formula & system & theory & mean separation of the defect's oxygen atom from 3 neighbouring aluminum atoms [angstrom] \\
\hline
aluminum nitride (AlN) & vacant aluminum site next to oxygen substituting for nitrogen, defect charge -2, Cs point symmetry & RPBE at r2SCAN's lattice & 1.827 \\